According to RPBE, a single Co adatom on Co(0001) with Au in a quarter of its top layer (remark: the added element's arrangement is assumed) has a distance to the nearest Co atom (at the easiest hop's saddle) of 2.18 Å, a height above the clean surface's outermost atom (at the easiest hop's saddle) of 1.44 Å, a Bader charge (at the easiest hop's saddle) of 0.30 e and a magnitude of its Hirshfeld spin moment (at the easiest hop's saddle) of 2.17 μB.